r2SCAN+rVV10 run on monoclinic CaCo2SiO6(10-1) surface (C2/m), non-spin-polarized finished: surface energy = 1.4 J/m²
r2SCAN meta-GGA run on rhombohedral ordered PbZr0.5Ti0.5O3(0001) surface (R3m) finished: surface energy = 1.1 J/m²
r2SCAN meta-GGA run on tetragonal KCu2SiS2F3(001) surface (P-4) finished: surface energy = 0.0 J/m²
r2SCAN meta-GGA run on tetragonal Eu3Ta2O8(101) surface (I41/a) finished: surface energy = 0.9 J/m²
r2SCAN+rVV10 run on monoclinic NaCa2Y2AsS4(31-2) surface (C2/m) finished: surface energy = 0.7 J/m²
r2SCAN meta-GGA run on cubic Li2AuSn(111) surface (F-43m) finished: surface energy = 0.6 J/m²
r2SCAN meta-GGA run on orthorhombic Ba3Sc2IrO9(150) surface (Immm) finished: surface energy = 1.2 J/m²
r2SCAN meta-GGA run on hexagonal Tl3BSe3(10-10) surface (P63/m) finished: surface energy = 0.0 J/m²
DFT (PBEsol) run on hexagonal SrCu2Al(11-24) surface (P63/mmc) finished: surface energy = 1.1 J/m²
r2SCAN meta-GGA run on cubic Cu6Sn4Si6P12S(110) surface (I-43m) finished: surface energy = 0.9 J/m²
r2SCAN+rVV10 run on rhombohedral TlBi3Te2I6(10-14) surface (R-3m) finished: surface energy = 0.2 J/m²
DFT (PBEsol) run on monoclinic Li3NiIr5Zn(20-1) surface (Cm), non-spin-polarized finished: surface energy = 1.9 J/m²